Computed values

According to RPBE, W diffusion in bulk Ru (remark: the same calculation in r2SCAN missed its lab check) has a diffusion barrier of the W_RuV_Ru pair of 2.26 eV.